Within PBEsol ΔSCF on r2SCAN+rVV10 geometries, a Si atom (in SiH3; bonded to 3 H, and to O of the surface) of the adsorbed product of the step O-H* + SiH3(NiPr2) → O-SiH3* + HNiPr2 on AlN(10-10) surface with every topmost Al capped by one OH and every topmost N by one H (coverage 1.08 per nm²) (remark: not checked against measurements; the surface is metastable, as it has a lower form; the product may have lower forms) is found to have a Si 2p3/2 BE shift from the gas-phase SiH₃(NiPr₂) value for Si with bonds to 3 H and N of -0.37 eV.
Within HSE06-D3(BJ)//r2SCAN+rVV10, the reaction O-SiH2(NHtBu)* + N2O → O-SiH(NHtBu)(OH)* + N2 (oxidant's insertion; following O-H* + SiH2(NHtBu)2 → O-SiH2(NHtBu)* + tBuNH2; the grafted Si is bonded to one O of the surface) on hydroxylated α-cristobalite SiO₂(101) (single silanols, 4.9 OH/nm²) (1.63 nm² cell) (remark: not checked against measurements) is found to have an adsorption energy E_ads of the reactant (negative = exothermic) of -0.27 eV, a reaction energy from separated reactants to separated products of -4.29 eV, a reaction energy from isolated reactants to adsorbed products (before desorption) of -4.44 eV and an energy cost of releasing the product molecule from the surface into the gas phase of 0.15 eV.
Within DFT (r2SCAN), the 48 Zn atoms in amorphous Ga-Zn oxide (Ga:Zn = 1:2) (defect-free, quenched sample 6) (remark: not checked against measurements; a learned potential made the glass) is found to have an atom-to-atom spread (1σ) of the initial-state Zn 1s shift of 0.34 eV, a minimum initial-state Zn 1s binding energy shift relative to the mean of -0.56 eV and a highest initial-state Zn 1s binding energy minus the mean for the same atoms of 0.82 eV.
Within DFT (r2SCAN), H_i in a-In-W-O (In:W = 5:1) (charge -1, as a hydroxyl whose O is bonded to In at 2.16 Å, In at 2.25 Å, In at 2.33 Å, with the next O 1.69 Å from H) (remark: a learned potential made the glass; this method's wavenumbers just missed their lab check) is found to have an O-H stretching vibration wavenumber without anharmonic correction of 3305 cm^-1, an O–H bond distance of 0.986 Å and a Bader charge on H of 0.61 e.
Within rev-vdW-DF2, the O₂* → 2O* step on Ru(10-15) precovered with 2,4-dimethylpentadienyl (dmpd) at 1.2 per nm² (1.69 nm² cell, dmpd: 2,4-dimethylpentadienyl) (remark: this method missed its lab check on clean surfaces' barriers; any barrier to entering the layer is left out) is found to have a saddle-point energy with respect to the gaseous reactant of -2.87 eV.
gaseous MoF5(NiPr2) (name: (diisopropylamido)pentafluoromolybdenum) was studied in binary-encounter-Bethe (BEB) theory on G0W0 levels//ωB97X-D3(BJ) (remark: not checked against measurements), where its maximum total electron-impact ionization cross section equals 28.3 Å² and its electron energy E_max at peak ionization cross section equals 91 eV.
The point defect Au_{In} in InAlP₂ (P-4m2) was studied in DFT (r2SCAN), where its Q_Bader(Au), q = +1 equals -0.11 e, its Q_Bader(Au), q = -1 equals -0.16 e and its Q_Bader(Au), q = -2 equals -0.22 e.
the elementary step CHOH* + * → COH* + H* on NiAl(100) with Al termination was studied in rev-vdW-DF2, where its d_TS(C-H), breaking bond equals 1.79 Å, its TS imaginary mode frequency with a frozen slab (absolute value) equals 827 cm^-1, its net QTAIM charge on the adsorbate in the transition state equals -1.60 e and its ZPE difference between transition state and initial state equals -0.16 eV.
Within PBEsol on HSE06 geometries, the Ca_{Al}-F_{O} complex in sapphire (Al₂O₃) (charge +2, spin 1, about C1 symmetry, nucleus: F with 2 Al at 1.84 to 2.01 Å and 1 Ca at 2.10 Å, part of the defect, 5.7 Å from the atom with the most spin) is found to have a net spin within the atom's Voronoi cell of 0.000 electrons.
Within r2SCAN ΔSCF on HSE06 geometries, an N atom (bonded to 3 Si at 1.75 to 1.78 Å; 2.4 Å from the defect's centre; 1.7 Å into the amorphous Si3N4 from the interface) at an N vacancy (charge +1; 1.6 Å into the amorphous Si3N4 from the interface) in a stack of Si₃N₄ on (001) silicon (remark: atoms' shifts narrowly missed their lab check; one small model of the interface) is found to have an E_B(N 1s, with defect) − E_B(N 1s, same atom without defect) of 0.45 eV.
an adsorbed rhenium cluster of 3 atoms on clean monoclinic HfO₂(-111) (lowest form found, unreacted with the surface) was studied in DFT (PBEsol) (remark: the same calculation in r2SCAN+rVV10 missed its lab check; rests on an intact structure that is metastable against reacting with the surface; the flat form isn't level), where its energy gain per atom on clustering of isolated adatoms (positive if clustering is favourable) equals 2.40 eV, its energy required to detach a single atom from the cluster onto the bare surface as an isolated adatom equals 4.02 eV, its ΔE per atom relative to bulk metal equals 3.67 eV and its average binding energy per atom of the supported cluster, free-atom reference (positive = bound) equals 5.12 eV.
A surface Ge atom (bonded to 3 Ge, and to Zr of the adsorbate; 0.4 Å below the adsorbate-free surface's top heavy atom; one of 2 alike) beside the adsorbed product of the step ZrCl4 → ZrCl3* + Cl* on bare Ge(100) p(2×2) surface with tilted dimers (coverage 0.78 per nm²) was studied in HSE06 ΔSCF on r2SCAN+rVV10 geometries (remark: its lab check passed, but had no case like this; a 3p hole stands in for the 3d one; the product may have lower forms), where its Ge 3d5/2 core ionization energy (relative to the vacuum level of the surface with no adsorbate, calibrated using one experimental peak) equals 33.37 eV and its Ge 3d5/2 binding energy shift relative to the substrate peak equals -0.45 eV.
Within HSE06 ΔSCF on r2SCAN geometries, an O atom (neighbours Ga at 1.96 Å (which has 5 O), Zn at 1.98 Å (4 O), Zn at 2.13 Å (5 O), In at 2.14 Å (6 O); 2.62 Å from the defect) at interstitial H (charge -1; as H on metal; nearest metals Ga at 1.6 Å, In at 2.6 Å, Ga at 2.7 Å, Zn at 2.7 Å and Ga at 2.8 Å) in amorphous In-Ga-Zn oxide (In:Ga:Zn = 2:1:1) (remark: not checked against measurements; a learned potential made the glass; usually not the lowest form at this charge; without the cell's charged background, about 0.2 eV higher per unit of positive charge) is found to have an O 1s core-level shift (CLS) from the mean O binding energy in the pristine film of -0.51 eV.
the homogeneous gas-phase protolytic reaction between SiF(OH)₃ and H₂O producing Si(OH)₄ and HF was studied in PW6B95-D3(BJ)//ωB97X-D3(BJ), where its enthalpy change from reactants to products at 298 K equals 39.5 kJ mol⁻¹.
Within RPBE at r2SCAN's lattice, the B_{Si}-V_{O} complex in zircon-type HfSiO₄ (charge +1, Cs symmetry, local vibrational mode: the 3rd highest of 3, in a phonon gap) (remark: its lab check passed, but had no case like this) is found to have a harmonic wavenumber of 702 cm^-1.
thermal ALD of Ir on Ir(111) using Ir(Me-amd)(CO)₂ and HCHO (doses: 10 Pa for 2 s then 100 Pa for 10 s, with 5 s purges, Me-amd: N,N'-dimethylacetamidinate) was studied in a mean-field microkinetic model on rev-vdW-DF2 (worse than guessing on published processes) (remark: this model missed its lab check; the model has no sink for the precursor's carbon, so any that stays limits growth; by-products leave only because the model's crowding weakens their binding; self-limited growth, with solid C favoured; growth that counts as self-limited may still rise with the dose), where its net number of Ir atoms deposited per unit area per cycle at 300 °C equals 16 atoms/nm².
The point defect Clᵢ in RhSi (Pnma) (another low site, Cl takes a site of Si and pushes that atom out, Cl next to 6 Rh and 1 Si, host Si displaced off the lattice sites, 0.48 Å from the nearest ideal Si site) was studied in RPBE on rescaled r2SCAN geometries (remark: not checked against measurements), where its energy relative to the most stable r2SCAN site (Cl with 4 Rh and 3 Si neighbors, host Si displaced off the lattice sites) excluding zero-point energy equals 0.15 eV.
Within r2SCAN-D4//ωB97X-D3(BJ), gaseous BCl2(NiPr2) (name: dichloro(diisopropylamino)borane) (remark: not checked against measurements; the ion is at best metastable) is found to have a vertical photodetachment energy of the anion of 1.59 eV.
A Ga atom (neighbours O at 1.82, 1.88 and 1.94 Å; H at 1.60 Å; nearest metal Zn at 3.15 Å; 1.6 Å from the defect) at an O vacancy holding one H (charge +1; as H on metal; the missing O was bonded to 1 In, 1 Ga and 1 Zn; nearest metals Ga at 1.8 Å, Zn at 2.3 Å, In at 2.6 Å, Ga at 3.2 Å and Zn at 3.3 Å) in amorphous phase of In-Ga-Zn-O with 1:2:1 cation stoichiometry was studied in LAK on r2SCAN geometries (remark: such values missed their lab check; a learned potential made the glass), where its C_Q(⁷¹Ga) equals -17.6 MHz and its quadrupolar asymmetry equals 0.66.
Within rev-vdW-DF2, the band of the rock of NH2 bonded to Si (4 modes per cell) at the reacting site before the step N-H* + SiMe3(NMe2) → N-SiMe2(NMe2)* + CH4 on β-Si₃N₄(0001) surface terminated with 6.0 NH₂ and 6.0 NH per nm² (1.5 nm² cell) (remark: not checked against measurements) is found to have an infrared intensity I_⊥ (per cell, field perpendicular to the surface plane) of 8.9 km/mol.
Within RPBE, migration of the He interstitial in Ni (path: the lowest for long-range travel) (remark: it may have changed its form; this method missed its lab check) is found to have a migration energy at +2% biaxial strain in the (111) plane for the most favorable orientation of 0.096 eV.
The As knock-on in InGaAs₂ (CuAu-ordered zinc blende structure, bonded to 2 Ga and 2 In, 144-atom cell at 0 K, kicked about 3° off [111], 70° from pointing at a bonded neighbour, on a line that passes 2.2 Å from the As atom 3.3 Å ahead, one trajectory after a recoil of 9.95 eV) was studied in DFT (r2SCAN) (remark: not checked against measurements), where its stored defect energy after relaxation equals 5.49 eV.
Within r2SCAN ΔSCF on r2SCAN+rVV10 geometries, a surface O atom (bonded to Mo of the adsorbate; 3.6 Å above the adsorbate-free surface's top heavy atom) beside reacted MoF6 (split into F5MoO (with O from the slab, on La) and F (on La)) on unfunctionalized (0001) face of hexagonal La₂O₃ (coverage 0.83 per nm²) (remark: its lab check passed, but had no case like this; the substrate's O line converged slowly; other products may be lower; a little less sure, as it converged slowly) is found to have an O 1s binding energy shift relative to the substrate peak of 3.69 eV and a relaxation contribution to the O 1s chemical shift with respect to the substrate peak of -0.25 eV.
The etch step *CoF + *F → CoF2(g) (the Co is an adatom, and takes F from the terrace) on Co(0001) with 1.2 F per nm² on its terrace (0.84 nm² cell) was studied in rev-vdW-DF2//r2SCAN+rVV10 (remark: not checked against measurements; the open-shell product is less sure), where its product desorption energy from the most stable adsorption geometry found equals 2.68 eV.